Simulation summary

[GW (G0W0@PBE)] zinc-blende BP [F-43m]: calculated electronic band gap = 1.92 eV; vs measured: band gap = 2.0 eV (298 K)